Crystal & Symmetry & Case & Functional & Work function [eV] \\
\hline
Nb3Ni3Ga2 & Cmcm & (130) slab, spin-restricted & r2SCAN & 4.59 \\